Task: estimate the r2SCAN result for bismuth diffusion by exchange with a vacancy in NbB$_2$ (space group P6/mmm) (replacing niobium, with a niobium-site vacancy as its partner) (remark: not checked against measurements; the ideal crystal is unstable in this method; activation energies built on it missed their lab check).
Answer: E$_m$ in the (001) plane 5.75 eV, upper bound on the migration barrier for three-dimensional diffusion 7.68 eV and maximum saddle-point energy of the dopant-moving jumps, with the lowest dopant–vacancy pair as zero 2.00 eV

Q: What does RPBE on r²SCAN geometries give for indium diffusion by exchange with a vacancy in TiSi (space group Pnma) (on the Si site, paired with a V_Si, axes b < c < a) (remark: not checked against measurements; activation energies built on it missed their lab check)?
A: The E$_m$ along [100] is 3.08 eV, the upper bound on the migration barrier for three-dimensional diffusion is 3.38 eV and the maximum saddle-point energy of the dopant-moving jumps, with the lowest dopant–vacancy pair as zero is 2.54 eV.

Q: What does PBEsol give for migration of the $\mathrm{Al_{Pt}}$–$\mathrm{Vac_{Pt}}$ pair in Pt (space group Fm$\bar{3}$m) (path: the lowest for long-range travel)?
A: The migration energy is 1.26 eV.

Q: What does RPBE on r²SCAN geometries give for palladium diffusion by exchange with a vacancy in PtAl$_2$ (space group Fm$\bar{3}$m) (replacing aluminum, with an aluminum-site vacancy as its partner) (remark: not checked against measurements; activation energies built on it missed their lab check)?
A: The E$_m$ (3D) is 1.30 eV and the maximum saddle-point energy of the dopant-moving jumps, with the lowest dopant–vacancy pair as zero is 1.30 eV.

Q: What does PBEsol give for diffusion of the pair of substitutional Cl and a vacancy on Si sites along the coincidence interface of tetragonal MoSi2(110) with β-Si3N4(0001) (periodic interface cell with 3:1 surface cells, 29.9° between the lattices, Si$_3$N$_4$ strain 3.1% × 2.8%) (remark: the same calculation in r2SCAN missed its lab check; an idealized interface)?
A: The activation energy for migration along [$\bar{1}$11] is 2.91 eV, the E$_m$ in the plane, perpendicular to [$\bar{1}$11] is 2.91 eV, the minimum migration barrier over directions, relative to the bulk value is 1.50 eV and the migration barrier in the easiest direction minus the bulk's, plus the segregation energy is -0.56 eV.

Task: estimate the PBEsol on r²SCAN geometries result for antimony diffusion by exchange with a vacancy in Mo (space group Im$\bar{3}$m) (replacing molybdenum, with a molybdenum-site vacancy as its partner) (remark: not checked against measurements).
Answer: E$_m$ (3D) 1.74 eV, maximum saddle-point energy of the dopant-moving jumps, with the lowest dopant–vacancy pair as zero 0.56 eV and binding energy of the solute–vacancy pair (positive values mean binding) 0.63 eV

Q: What does PBEsol give for diffusion of the interstitial O along the coincidence interface of Si-terminated CoSi2(111) with Si-terminated 3C-SiC(111) (periodic interface cell with 9:13 surface cells, 13.9° between the lattices, SiC strain 1.5% × 1.5%) (remark: the same calculation in r2SCAN missed its lab check; an idealized interface; some host atoms leave their sites in the lowest form)?
A: The activation energy for migration along [$\bar{1}$01] is 2.25 eV, the activation energy for migration along [1$\bar{2}$1] is 2.25 eV, the minimum migration barrier over directions, relative to the bulk value is 1.36 eV and the migration barrier in the easiest direction minus the bulk's, plus the segregation energy is -0.48 eV.

Task: estimate the RPBE on r²SCAN geometries result for migration of the beryllium interstitial in Ta (space group Im$\bar{3}$m) (remark: not checked against measurements; activation energies built on it missed their lab check).
Answer: E$_m$ (3D) 0.26 eV

Task: estimate the r2SCAN result for titanium diffusion by exchange with a vacancy in RhAl (space group Pm$\bar{3}$m) (replacing aluminum, with an aluminum-site vacancy as its partner) (remark: not checked against measurements; activation energies built on it missed their lab check).
Answer: E$_m$ (3D) 2.84 eV and maximum saddle-point energy of the dopant-moving jumps, with the lowest dopant–vacancy pair as zero 2.84 eV

Q: What does optB86b-vdW on r²SCAN geometries give for rhodium diffusion by exchange with a vacancy in VN (space group P$\bar{6}$m2) (replacing vanadium, with a vanadium-site vacancy as its partner) (remark: not checked against measurements; activation energies built on it missed their lab check)?
A: The E$_m$ in the (001) plane is 2.99 eV, the upper bound on the migration barrier for three-dimensional diffusion is 2.99 eV and the maximum saddle-point energy of the dopant-moving jumps, with the lowest dopant–vacancy pair as zero is 2.94 eV.

Q: What does optB86b-vdW on r²SCAN geometries give for migration of the tin interstitial in Ta$_4$N$_5$ (space group I4/m) (remark: not checked against measurements)?
A: The E$_m$ along [001] is 4.77 eV, the upper bound on the migration barrier for three-dimensional diffusion is 5.33 eV and the solution energy at the highest saddle point, relative to bulk Sn is 10.11 eV.

Q: What does RPBE on r²SCAN geometries give for tantalum diffusion by exchange with a vacancy in HfC (space group Fm$\bar{3}$m) (replacing hafnium, with a hafnium-site vacancy as its partner) (remark: not checked against measurements; activation energies built on it missed their lab check)?
A: The E$_m$ (3D) is 6.09 eV and the maximum saddle-point energy of the dopant-moving jumps, with the lowest dopant–vacancy pair as zero is 6.09 eV.